Computed values

Formula  System  Theory  Remark  Quadrupole coupling C_Q of ²H [MHz]  Field-gradient asymmetry η
low-density amorphous InGaZnO4 (5.24 g/cm³)  H atom (neighbours Ga at 1.70 Å (which has 3 O), Ga at 1.78 Å (3 O); nearest O at 2.74 and 2.77 Å) at an O vacancy holding one H (charge +1; as H on metal; the missing O was bonded to 2 Ga and 2 Zn; nearest metals Ga at 1.8 Å, Ga at 1.9 Å, Zn at 2.6 Å, Zn at 3.3 Å and Zn at 3.6 Å)  HSE06 on r2SCAN geometries  such values missed their lab check, which had only other elements; a learned potential made the glass  0.077  0.16